DFT results

r²SCAN+rVV10 gives cubic MoZn₁₂ in Im3̄, cubic a D(E) averaged from about 0.4 eV below to about 0.4 eV above EF of 0.288 states/eV per atom.

mBEEF predicts that tetragonal Mn₂RuAuSb₂ in P4̄m2, tetragonal has a D(E) averaged from about 0.2 eV below to about 0.2 eV above EF of 0.563 states/eV per atom, a spin polarization around the Fermi energy of 10.21 % and a maximum spin magnetic moment on a single atom of 4.063 μB.

r²SCAN predicts that cubic Ta₂CrMn in Fm3̄m, cubic has a D(E) averaged from about 0.2 eV below to about 0.2 eV above EF of 0.783 states/eV per atom, a Fermi-surface average of vF of 3.835 10⁵ m/s, a G_Hill of 99.72 GPa, a VRH Young's modulus of 263.1 GPa, a C11 of 444.6 GPa and a C12 of 142.0 GPa.

r²SCAN gives hexagonal Ti₄InN₃ in P6₃/mmc, hexagonal a volume per atom of 11.9 Å^3/atom.

r²SCAN gives hexagonal LaCuSe₂ in P6₃/mmc, hexagonal a calculated bandgap of 2.11 eV.

AM05 gives Cu2AuAl in P4/mmm (on the lattice of Pd2AuAl) a D(E) averaged from about 0.2 eV below to about 0.2 eV above EF of 0.280 states/eV per atom and a Fermi-surface average of vF of 8.888 10⁵ m/s.

GGA-PBEsol gives trigonal Na₂LiMnH₆ in P3̄m1, trigonal a ΔEf of -0.18 eV per atom.

mBEEF predicts that PbHg2ZnTe4 in R3m has a calculated bandgap of 0.29 eV.

DD-RSH-CAM predicts that tetragonal Sr₂TaNbN₂O₄ in P4cc, tetragonal (at 7.5 GPa) has a calculated bandgap of 3.14 eV.

r²SCAN predicts that Hf2TiCrN4 in Imma has a D(E) averaged from about 0.4 eV below to about 0.4 eV above EF of 0.418 states/eV per atom, a spin polarization around the Fermi energy of 4.70 % and a maximum spin magnetic moment on a single atom of 2.416 μB.

GGA-PBEsol gives tetragonal Ga₂S₂Te in I4₁md, tetragonal (+1% uniaxial strain along [100]) a volume per atom of 25.3 Å^3/atom.

r²SCAN gives monoclinic Ag₂CdSnTeS₂Se in Cm, monoclinic (+2.4% uniaxial strain along [010], other dimensions held) a strain-induced change in total energy of 3.194 meV atom⁻¹ and an applied uniaxial stress (σ > 0 for tension) of 1.634 GPa.

In experiments on Kr (solid, Fm-3m) at ambient pressure, the electron mass is 0.5 m_e (from Wannier series of methyl iodide impurity, impurity absorption spectra). HSE06+D3 gives hexagonal Kr in P6₃/mmc, hexagonal (at 8 GPa) an electron band mass of 0.34 m_e.

BLYP predicts that tetragonal Ta₄PdCu in P4/mmm, tetragonal has a volume per atom of 17.4 Å^3/atom.

HSE predicts that Ag2CdGeSeTe3 in Cm (Cm order with 50% unlike pairs) has a calculated bandgap of 0.59 eV.

WC predicts that orthorhombic PbBF₅ in Pmn2₁, orthorhombic has a ΔEf of -2.74 eV per atom.

MACE-MPA-0 (machine-learned potential) gives CuIn2S4 in I-4 a ΔEf of -0.40 eV per atom.

MACE-MPA-0 (machine-learned potential) gives CsGeSbCl6 in P312 (remark: without LO-TO splitting) a top zone-centre optical mode of 253 cm-1.

SCAN gives tetragonal LiScPdGe in P4₂22, tetragonal (remark: doubtful: it includes the strain energy of another functional's geometry) an energy per atom referenced to the F4̄3m atomic arrangement of 324.3 meV atom⁻¹.

GGA-PBEsol predicts that orthorhombic TaNb₂MoW₁₂ in Fmmm, orthorhombic (at 8 GPa) has a D(E) averaged from about 0.4 eV below to about 0.4 eV above EF of 0.427 states/eV per atom.

r²SCAN predicts that MgTa2O6 in P42/mnm (-4.5% biaxial strain in the (001) plane) (remark: doubtful) has an electron band mass of 1.35 m_e.

SevenNet-0 (machine-learned potential) gives monoclinic Al₅GaPN₂Sb₃ in Cm, monoclinic a G_Hill of 17.96 GPa, a VRH Young's modulus of 49.25 GPa, a VRH Poisson's ratio of 0.371, a longitudinal sound velocity vl (polycrystalline) of 4.518 km s⁻¹, a vt (polycrystal) of 2.048 km s⁻¹ and a Debye characteristic temperature from elastic data of 251.9 K.

HSE gives cubic CaSnS₂ in Fd3̄m, cubic a calculated bandgap of 2.31 eV.

rMS-RPBEl gives triclinic La₄InGa₃O₁₂ in P1̄, triclinic (remark: doubtful) a hole effective mass (harmonic mean over directions) of 1.206 m_e.